{"formula": "N-decorated V_O near the interface between the (100) face of orthorhombic HfO₂ and amorphous SiO₂", "case": "located 0.7 Å inside the orthorhombic HfO₂ layer from interface 1", "xc": "HSE06", "remark": "one site in one model; a lower state of another sort isn't counted; not checked against measurements", "energy of the passivation reaction with N₂ molecules (negative if exothermic), Fermi energy at mid-gap of o-phase HfO₂ [eV]": 2.05, "passivation reaction energy (negative if exothermic) from NH3, releasing 3/2 H2 (Fermi level at mid-gap of orthorhombic HfO2) [eV]": 3.16}
{"formula": "missing O atom with N added, near the boundary of amorphous ZrO₂ on amorphous Al₂O₃", "case": "0.1 Å deep in a-Al₂O₃, measured from interface 1", "xc": "HISS", "remark": "one site in one model; the defect moves or rebonds away from this site; a lower structure may be missing; not checked against measurements", "defect passivation energy, N₂ molecule reference, mid-gap Fermi level of amorphous ZrO₂ (negative = energy released) [eV]": 3.13, "passivation reaction energy at the midgap Fermi level of amorphous ZrO₂, NH₃ consumed and 3/2 H₂ formed (negative if exothermic) [eV]": 4.36}
{"formula": "missing O atom with N added, near the boundary of amorphous SiO₂ on amorphous InGaZnO₄", "case": "0.8 Å deep in a-InGaZnO₄, measured from interface 1", "xc": "HISS", "remark": "one site in one model; a lower structure may be missing; includes a wider rearrangement of the stack; an unsure charge correction; not checked against measurements", "defect passivation energy, N₂ molecule reference, mid-gap Fermi level of amorphous InGaZnO₄ (negative = energy released) [eV]": -0.86, "passivation reaction energy at the midgap Fermi level of amorphous InGaZnO₄, NH₃ consumed and 3/2 H₂ formed (negative if exothermic) [eV]": 0.37}